Calculated properties

formula & system & method & remark & result \\
\hline
oxidative attack of HO$_{2}$⁻ on the Si–Si bond of the SiH$_{2}$(SiH$_{3}$)–SiH$_{3}$ cluster model of Si in water & 1 further explicit water, etchant at 1 mol/L, an alternative to the lowest path found, multistep oxidation & r2SCAN-D4/SMD//B3LYP-D4 & this method missed its lab check; with so few waters the barrier may be far off & Gibbs energy barrier at 25 °C (largest rise from the reactants or any minimum reached first) 24.1 kJ/mol \\
wet-etch step in which aqueous HF$_{2}$⁻ breaks the W-O bond of the WO$_{3}$ cluster model WO$_{2}$(OH)-OWO$_{2}$OH & 3 further explicit waters, etchant at 1 mol/L, an alternative to the lowest path found, a path on which the metal first binds the new group & LC-ωPBE-D3(BJ)/SMD//B3LYP-D4 & this method missed its lab check; the metal has fewer neighbors than in many solids, so may react far more easily than its film; the metal may hold too few waters; ωB97M-V's barriers on metals are below measured ones; forms with a further bridge, which can be much lower, were left out & Gibbs energy barrier at 25 °C (largest rise from the reactants or any minimum reached first) 54.0 kJ/mol \\
aqueous oxidation of the Si-As bond of SiH2(OH)-AsH2 (a cluster model of arsenic-doped silicon) by H2O2 with HF & 3 further explicit waters, etchant at 1 mol/L, its parts already together, multistep oxidation & ωB97M-V/C-PCM//B3LYP-D4 & this method missed its lab check & Gibbs energy barrier at 25 °C (largest rise from the reactants or any minimum reached first) 84.1 kJ/mol; log10 of the Eyring rate per bond in s⁻¹ (25 °C, 1 mol/L of preassociated etchant) -1.9 \\
the aqueous cleavage of the Si-O bond of Si(OSiH3)(OH)2-OH (a cluster model of SiO2) by two HF & 3 further explicit waters, etchant at 1 mol/L, its parts already together, associative path & LC-ωPBE-D3(BJ)/SMD//B3LYP-D4 & this method missed its lab check & Gibbs energy barrier at 25 °C (largest rise from the reactants or any minimum reached first) 62.3 kJ/mol; log10 of the Eyring rate per bond in s⁻¹ (25 °C, 1 mol/L of preassociated etchant) 1.9 \\